Simulation summary

AlGa3Ba(100) (I4mm), 11.4-Å-thick slab by DFT-r2SCAN → mean distance to the nearest neighbour 2.819 Å, distance between the film's outermost nuclei 9.385 Å, shortest distance between two atoms 2.622 Å
Ni4PdPt3(110) (P4mm), 5.7-Å-thick slab by DFT-PBEsol → mean distance to the nearest neighbour 2.499 Å, distance between the film's outermost nuclei 3.904 Å, shortest distance between two atoms 2.326 Å
Au4PtSc5(110) (P4/mmm), 9.4-Å-thick slab by DFT-r2SCAN → mean distance to the nearest neighbour 2.791 Å, distance between the film's outermost nuclei 7.449 Å, shortest distance between two atoms 2.656 Å
HfCoSi (I4/mmm), (100) surface, 5.5 Å film by DFT-r2SCAN → mean distance to the nearest neighbour 2.397 Å, distance between the film's outermost nuclei 4.025 Å, shortest distance between two atoms 2.289 Å
Hf3Si, (111) film, about 7 Å thick, with Ti for the outermost Hf by DFT-PBEsol → mean distance to the nearest neighbour 2.765 Å, height between the outermost atoms 4.666 Å, distance from a replaced site to the nearest atom of the rest of the film 2.700 Å
Sn2InNi2(100) (Pmmn), 8.8-Å-thick slab by DFT-r2SCAN → mean distance to the nearest neighbour 2.597 Å, distance between the film's outermost nuclei 6.998 Å, shortest distance between two atoms 2.487 Å
CuAsO4(110) (I4_1md), 6.7-Å-thick slab by DFT-r2SCAN → mean distance to the nearest neighbour 1.800 Å, distance between the film's outermost nuclei 6.330 Å, shortest distance between two atoms 1.724 Å
Ba4PtP, (001) film, about 10 Å thick (on the ordered crystal's own axes), with Pd for the outermost Pt by DFT-PBEsol → mean distance to the nearest neighbour 3.054 Å, height between the outermost atoms 6.775 Å, distance from a replaced site to the nearest atom of the rest of the film 3.026 Å
Ga2Ni2Sr(100) (P4/nmm), 8.4-Å-thick slab by DFT-r2SCAN → mean distance to the nearest neighbour 2.493 Å, distance between the film's outermost nuclei 6.530 Å, shortest distance between two atoms 2.295 Å
Sc2Pt4AlGe (Amm2), (010) surface, 8.8 Å film by DFT-r2SCAN → mean distance to the nearest neighbour 2.565 Å, distance between the film's outermost nuclei 7.561 Å, shortest distance between two atoms 2.435 Å
C14 V2Zr(10-10), 4.5-Å-thick slab by DFT-r2SCAN → mean distance to the nearest neighbour 2.549 Å, distance between the film's outermost nuclei 2.934 Å, shortest distance between two atoms 2.367 Å
CoSrAsO6(11-20) (P312), 4.9-Å-thick slab by DFT-HSE06 → mean distance to the nearest neighbour 1.784 Å, distance between the film's outermost nuclei 4.543 Å, shortest distance between two atoms 1.614 Å
SnBe2SiP4(100) (I-4), 5.2-Å-thick slab by DFT-r2SCAN → mean distance to the nearest neighbour 2.174 Å, distance between the film's outermost nuclei 4.495 Å, shortest distance between two atoms 2.052 Å
Ag4Au5(100) (I4/mmm), 4.3-Å-thick slab by DFT-r2SCAN → mean distance to the nearest neighbour 2.830 Å, distance between the film's outermost nuclei 2.813 Å, shortest distance between two atoms 2.810 Å
Y2CaSe4(110) (Imma), 11.6-Å-thick slab by DFT-HSE06 → mean distance to the nearest neighbour 2.819 Å, distance between the film's outermost nuclei 10.06 Å, shortest distance between two atoms 2.761 Å
Fe4Pt5 (I4/mmm), (110) surface, 17.0 Å film by DFT-r2SCAN → mean distance to the nearest neighbour 2.636 Å, distance between the film's outermost nuclei 15.24 Å, shortest distance between two atoms 2.596 Å
Y6PSe3S2(010) (C2/m), 17.7-Å-thick slab by DFT-r2SCAN → mean distance to the nearest neighbour 2.751 Å, distance between the film's outermost nuclei 16.24 Å, shortest distance between two atoms 2.632 Å
W2GeSi3(010) (P2_1/m), 9.1-Å-thick slab by DFT-r2SCAN → mean distance to the nearest neighbour 2.523 Å, distance between the film's outermost nuclei 7.341 Å, shortest distance between two atoms 2.480 Å
IrCo5Al6 (Cmmm), (010) surface, 18.2 Å film by DFT-r2SCAN → mean distance to the nearest neighbour 2.432 Å, distance between the film's outermost nuclei 16.42 Å, shortest distance between two atoms 2.363 Å
MgPb3SnS5 (R3m), (11-20) surface, 6.1 Å film by DFT-r2SCAN → mean distance to the nearest neighbour 2.554 Å, distance between the film's outermost nuclei 4.217 Å, shortest distance between two atoms 2.335 Å
Cd4S3Te(010) (Cm), 10.6-Å-thick slab by DFT-HSE06 → mean distance to the nearest neighbour 2.541 Å, distance between the film's outermost nuclei 9.603 Å, shortest distance between two atoms 2.438 Å
Sc2SbS (R-3m), (10-10) surface, 9.9 Å film by DFT-r2SCAN → mean distance to the nearest neighbour 2.608 Å, distance between the film's outermost nuclei 10.54 Å, shortest distance between two atoms 2.473 Å
Zn2IrSr(11-20) (R-3m), 6.4-Å-thick slab by DFT-r2SCAN → mean distance to the nearest neighbour 2.657 Å, distance between the film's outermost nuclei 4.268 Å, shortest distance between two atoms 2.464 Å
MnTi4Zr(010) (C2/m), 8.9-Å-thick slab by DFT-r2SCAN → mean distance to the nearest neighbour 2.484 Å, distance between the film's outermost nuclei 6.899 Å, shortest distance between two atoms 2.369 Å
PdZr2Si2(100) (Immm), 7.6-Å-thick slab by DFT-r2SCAN → mean distance to the nearest neighbour 2.548 Å, distance between the film's outermost nuclei 5.792 Å, shortest distance between two atoms 2.372 Å
WMo3Se4Te4 (Cm), sheet, 2 layers by HSE06+D3 → mean distance to the nearest neighbour 2.577 Å, height between the outermost atoms 10.28 Å, mean spacing of the layers 6.813 Å
Ti2V2O7(010) (P-1), 5.0-Å-thick slab by DFT-HSE06 → mean distance to the nearest neighbour 1.859 Å, distance between the film's outermost nuclei 3.867 Å, shortest distance between two atoms 1.796 Å
Cd3Mg2Te5(100) (I-4m2), 9.2-Å-thick slab by DFT-r2SCAN → mean distance to the nearest neighbour 2.771 Å, distance between the film's outermost nuclei 7.425 Å, shortest distance between two atoms 2.737 Å
Pt2AgZn2, (100) film, about 7 Å thick (on the ordered crystal's own axes), with Pd for the outermost Pt by DFT-PBEsol → mean distance to the nearest neighbour 2.603 Å, height between the outermost atoms 5.785 Å, distance from a replaced site to the nearest atom of the rest of the film 2.565 Å
HfNb2Mo (P4/mmm), (110) surface, 6.8 Å film by DFT-r2SCAN → mean distance to the nearest neighbour 2.753 Å, distance between the film's outermost nuclei 4.535 Å, shortest distance between two atoms 2.667 Å
Sn2Al2Ba(100) (P4/nmm), 5.1-Å-thick slab by DFT-r2SCAN → mean distance to the nearest neighbour 2.967 Å, distance between the film's outermost nuclei 2.921 Å, shortest distance between two atoms 2.751 Å
YAsO(100) (Imm2), 7.8-Å-thick slab by DFT-r2SCAN → mean distance to the nearest neighbour 2.306 Å, distance between the film's outermost nuclei 6.439 Å, shortest distance between two atoms 2.148 Å